First-principles data

[MS-B86bl] Nb3VAu2 [No. 1] (remark: doubtful: it includes the strain energy of another functional's geometry): energy relative to the Amm2 order = 9.003 meV/atom
[DFT-PBEsol] Rb2VBr5 [No. 107] (remark: doubtful: the average over energy may be far from the value at the Fermi level itself, and can even change the other way): density of states within about 0.2 eV of the Fermi level = 0.830 states/eV per atom
[DFT-r2SCAN] GaAl2PAs2 [No. 44], -2% (100) biaxial strain: energy relative to the unstrained cell = 9.821 meV/atom, mean in-plane stress, positive in tension = -3.621 GPa
[DFT-PBEsol] CsAlS2 [C2/c] (remark: without LO-TO splitting): highest zone-center phonon frequency = 519 cm-1
[rev-vdW-DF2] W2VSnSe8 [No. 156], at the lattice parameters of W2VSnS8: calculated band gap = 0.00 eV
[SevenNet-l3i5 (machine-learned potential)] Sr3Ga2Cu2O5Se2 [No. 139], -0.5% uniaxial strain parallel to [100]: energy relative to the unstrained cell = 0.092 meV/atom, uniaxial stress, positive in tension = -0.376 GPa
[HISS] bismuth sodium titanate [No. 15]: volume = 15.7 Å³/atom
[LDA+U] Zn3CrO6 [R3]: volume = 9.7 Å³/atom
[SevenNet-0 (machine-learned potential)] Sn2Mg3S4Se [No. 160]: formation energy = -0.92 eV/atom
[DFT-r2SCAN] BaP2O6 [C2/c]: formation energy = -2.66 eV/atom
[AM05] YScCO [No. 186]: calculated band gap = 1.24 eV
[HISS] CaYCo2Ga [No. 44] (remark: doubtful: it relaxed to a cell whose proportions differ from the given one's by over 8%): density of states within about 0.2 eV of the Fermi level = 0.421 states/eV per atom
[rev-vdW-DF2] Hf3Ge2 [No. 127], [001], [110] shear strain component = +2.25%: density of states within about 0.2 eV of the Fermi level = 0.709 states/eV per atom
[rSCAN] M'-type lutetium tantalate (remark: doubtful: it includes the strain energy of another functional's geometry): formation energy = -3.57 eV/atom
[DFT-r2SCAN] VCoSi [No. 62], [100], [010] shear strain component = +3.6%: mean distance to the nearest neighbour = 2.293 Å, shortest distance from V to its first shell of neighbours = 2.452 Å, longest distance from V to its first shell of neighbours = 3.124 Å
[DFT-PBEsol] Co2PdCu2 [No. 12], 120° spiral magnetic order (remark: doubtful): energy relative to the parallel start = 158.6 meV per Co atom
[HSEsol+SOC] La3RhTe2 [I4/mmm]: density of states within about 0.2 eV of the Fermi level = 0.544 states/eV per atom
[DFT-PBEsol] Li2US3 [No. 12]: bulk modulus = 44 GPa
[LDA (VWN)] Mg2Al [No. 11]: calculated band gap = 0.00 eV
[DFT-HSE06] PbZn2O3 [No. 71]: calculated band gap = 2.77 eV
[rev-vdW-DF2] magnesium scandium sulfide [No. 166], at the lattice parameters of MgAl2S4: hole mass (harmonic mean over directions) = 1.043 m_e
[rVV10] YBrClI [P-1], -1% uniaxial strain along [010] (remark: doubtful): mean electron effective mass = 1.24 m_e
[HSE06+D3(BJ)] C5H12Cl2N4OZn [No. 2], 1.5 GPa: mean electron effective mass = 2.75 m_e
[DFT-r2SCAN] MnCo2Al [No. 225], -1.5% (001) biaxial strain: density of states within about 0.2 eV of the Fermi level = 0.636 states/eV per atom, mean Fermi velocity = 2.254 10⁵ m/s, spin polarisation near the Fermi level = -4.66 %, largest spin moment on one atom = 3.081 μB